[RPBE] Ir self-diffusion along the coincidence interface of Ir(111) with bcc Ta(110), matched at 6:5 surface cells, rotated by 19.5°, Ta strained by 0.8% and -1.3% (remark: the same calculation in r2SCAN missed its lab check; an idealized interface; metastable, as the host can rebuild around the defect; the defect probably lies lower away from the interface): self-interstitial formation energy in Ir = 2.68 eV